Task: estimate the r2SCAN+rVV10 result for a Si atom (bonded to 4 I) of gaseous silicon tetraiodide (SiI4) (one molecule in free space).
Answer: length of the Si–I bond 2.44 angstrom

Q: What does r2SCAN+rVV10 give for a Si atom (in ISi; bonded to I, and to 2 Ru of the surface) of reacted SiI4 (split into ISi (on Ru) and 3 × I (on Ru)) on RuAl(110) (clean surface) (adsorbed at a surface density of 1.00 × 10¹⁴ per cm²) (remark: other products may be lower)?
A: The length of the Si–I bond is 2.45 angstrom, the distance from Si to the nearest surface Ru atom is 2.21 angstrom, the maximum bond length r_max(Si–Ru_surf) is 2.30 angstrom and the z coordinate relative to the highest non-hydrogen atom of the slab without adsorbate is 1.8 angstrom.